[BEEF-vdW] A15 V₃Pd (Pm3̄n), Si replacing vanadium, substituted fraction x = 1/24: density of states within about 0.4 eV of the Fermi energy = 1.276 states/eV per atom
[MACE-MPA-0 (machine-learned potential)] YZnIn₂ (P4/mmm), Sc replacing Y, substituted fraction x = 1/8: energy of substitution = 0.34 eV
[MS-PBEl] Ni₂GaO₄ (I4₁/amd), Pt replacing Ni, substituted fraction x = 1/8: density of states within about 0.4 eV of the Fermi energy = 0.271 states/eV per atom, spin polarization ratio near the Fermi energy = 95.64 %, net spin magnetization integrated over the cell = 12 Bohr magnetons, maximum site-projected spin moment = 1.594 Bohr magnetons
[r²SCAN] MgPt₂ (I4₁/amd), Al replacing Mg, substituted fraction x = 1/8: energy of substitution = -0.48 eV
[BEEF-vdW] Mn₄RhCo₃ (I4/mmm) (remark: doubtful: it includes the strain energy of another functional's geometry): formation enthalpy = -0.07 eV/atom
[PET-OMat-S (machine-learned potential)] TaTiFe (Imma): volume per atom = 14.9 Å³ per atom
[PET-OMat-S (machine-learned potential)] Rh₇In₃(1 1 0) surface (C2/m), thickness t = 7.7 Å: E_surf = 1.67 J m-2
[GGA-PBEsol] Mg2Zn5O7 (C2/m), Ag substituting for Zn (site 1 of 3), 1 in 15: net spin magnetization integrated over the cell = 1 Bohr magnetons, maximum site-projected spin moment = 0.358 Bohr magnetons
[r2SCAN+SOC] Ca2InBi5 (I4/mmm): density of states within about 0.4 eV of the Fermi energy = 0.496 states/eV per atom
[r2SCAN+SOC] HfNbCSn(112̄0) surface (P3̄m1), thickness t = 4.9 Å: density of states within about 0.2 eV of the Fermi energy = 0.621 states/eV per atom
[r2SCAN+D3(BJ)] Ca₃MgO₄ (Pmmm), As replacing O (site 2 of 3), substituted fraction x = 1/16: net spin magnetization integrated over the cell = 1 Bohr magnetons, maximum site-projected spin moment = 0.468 Bohr magnetons
[r²SCAN] K2CdPbO4 (P2/m): shear modulus (VRH average) = 42.24 GPa, E_VRH = 108.7 GPa, Poisson's ratio (Voigt–Reuss–Hill average) = 0.287, longitudinal wave velocity of the polycrystalline aggregate = 4.783 km/s, shear sound speed (polycrystalline) = 2.613 km/s, Debye temperature derived from elastic moduli = 348.0 K
[r²SCAN] Ca₂Pt₄GaSi₃ (P4̄m2), neutral Si vacancy (4-fold site), 40 atoms/cell: average displacement of first-nearest-neighbor atoms away from the defect site = 0.203 Å, largest displacement magnitude among host-lattice atoms = 0.209 Å
[r²SCAN] Sr₂InSn (P2₁/m): formation enthalpy = -0.71 eV/atom
[GGA-PBEsol] Be₄SeO₇ (R3): volume per atom = 8.3 Å³ per atom
[GGA-PBEsol] Mg2La3B (P2/m): volume per atom = 27.7 Å³ per atom
[r2SCAN+D3(BJ)] Y2Ta2C3 (C2/m), (001) surface, 5.4 Å film (remark: doubtful: it includes the strain energy of another functional's geometry): E_surf = 2.25 J m-2
[PBEsol+D3(BJ)] KNaCu₂Te₂ (P3̄m1), Sb replacing Te, substituted fraction x = 1/8 (remark: doubtful): net spin magnetization integrated over the cell = 0.252 Bohr magnetons, maximum site-projected spin moment = 0.025 Bohr magnetons
[HSE] Ni₂H (P3̄m1), neutral C interstitial, 27-atom supercell, Ni-rich conditions (remark: doubtful: it includes the strain energy of another functional's geometry): defect formation energy = -0.01 eV
[r2SCAN+SOC] Ti2TaMn (P4/mmm), Zr substituting for Ti, 1 in 16 (remark: doubtful: it includes the strain energy of another functional's geometry): energy of substitution = 0.64 eV
[DD-r2SCANH] Fr₃IrF₆ (Fm3̄m): computed width of the largest electronic gap close to E_F = 6.631 eV, computed HOMO-LUMO gap = 6.631 eV
[HSE] Y₃Te₂Se(1 1 0) surface (I4/mmm), thickness t = 5.9 Å: computed bandgap = 0.00 eV
[PBEsol+DMFT] Co3Ru3Ge2Si (P-62m): largest paramagnetic-state d-shell local moment at long times = 0.947 Bohr magnetons, max. instantaneous d moment = 1.633 Bohr magnetons, quasiparticle mass enhancement = 2.175
[r²SCAN] Pd₃NiGa₄ (R3), Zn replacing Ga (next to 6 Ga, 1 Ni and 6 Pd), dopant: Zn, 12.5%: density of states within about 0.4 eV of the Fermi energy = 0.378 states/eV per atom